Calculated properties

H-transfer step from adsorbed SiHCl3 to the Rh(100) surface, SiHCl3* → SiCl3* + H* by RPBE//rev-vdW-DF2 (remark: it probably has a faster way to split; the saddle is mainly another motion than the bond's breaking; the top lies below the separated reactants or products) → transition-state energy relative to the gas-phase reactant 0.39 eV
cadmium-doped wurtzite ZnO (8.33% of cation sites), (0001) film at +1% biaxial strain, one quasi-random Zn44Cd4O48 cell by r2SCAN+rVV10 → mean Bader net atomic charge on zinc 1.29 e, mean Bader net atomic charge on cadmium 1.22 e, mean Bader net atomic charge on oxygen -1.28 e
luzonite Ga0.75Al0.25As in P-43m, Hf replacing Al, an ordered alloy, with the pure elements as reservoirs by rev-vdW-DF2 with HSE06 band edges (remark: not checked against measurements) → midgap formation energy 1.25 eV, ground-state defect charge for EF − EV = Eg/2 1 e
m-phase HfO2(001) on an amorphous SiO2 layer, Hf atom (bonded to 5 O at 1.94 to 2.21 Å; 2.7 Å from the defect's centre; 1.3 Å into the monoclinic HfO2 from the interface) at interstitial H (charge +1; 0.5 Å into the amorphous SiO2 from the interface) in a stack by PBEsol ΔSCF on HSE06 geometries (remark: atoms' shifts narrowly missed their lab check; one small model of the interface; the frozen core made Hf's shifts 21% too large in test molecules) → Hf 4f core-level shift (CLS) referenced to the same atom in the defect-free cell 0.93 eV, Hf 4f chemical shift due to initial-state effects, relative to the same atom in the defect-free system 0.93 eV, core-hole screening contribution to the Hf 4f shift with respect to the same atom in the absence of the defect 0.00 eV
Zr–O bond cleavage by H3PO4 in the zirconium silicate cluster model Zr(OSiH3)2(OH)-OSiH3 in aqueous solution, 3 further explicit waters, etchant at 1 mol/L, a path on which the metal first binds the new group by ωB97M-V/C-PCM//B3LYP-D4 (remark: this method missed its lab check; the metal has fewer neighbors than in many solids, so may react far more easily than its film; the metal may hold too few waters; ωB97M-V's barriers on metals are below measured ones; forms with a further bridge, which can be much lower, were left out) → largest free energy barrier at 25 °C measured from the reactants or any preceding minimum 66.3 kJ mol⁻¹, common logarithm of the transition-state theory (TST) rate per bond per second in 1 molar etchant at 25 °C 1.2
the aqueous equilibrium [Ce(H2O)8]³⁺ + C3H5O3⁻ ⇌ [Ce(C3H5O3)(H2O)7]²⁺ + H2O, ligand, in any protonation state: L-lactate by ωB97M-V/SMD//B3LYP-D4 with 12 explicit outer waters (remark: this method missed its lab check; the method's mean absolute error on like measurements is 2.5 log units) → common logarithm of the equilibrium binding constant at 25 °C 3.7, ΔG° of reaction at 25 °C -21.1 kJ mol⁻¹
elementary step HCHO* → HCO* + H* on CH2CHCHCH2-covered Ru(0001) with 2.0 preadsorbed CH2CHCHCH2 per nm², 1.02 nm² cell by r2SCAN+rVV10//rev-vdW-DF2 (remark: the same calculation in rev-vdW-DF2 missed its lab check on clean surfaces' barriers; an adsorbed state may be short-lived) → reverse barrier referenced to the products adsorbed separately 0.48 eV
clean Ge(001)-(2×1) apart from the reaction site, reaction Cl* + H* → HCl(g) (recombinative desorption) at facing atoms of two dimer rows (Ge-Cl and Ge-H), 2.56 nm² cell by HSE06-D3(BJ)//r2SCAN+rVV10 (remark: not checked against measurements) → energy change of reaction, final state = separated products 1.55 eV, pre-desorption reaction energy (to adsorbed products) 1.14 eV, ΔE_des of the gaseous product 0.41 eV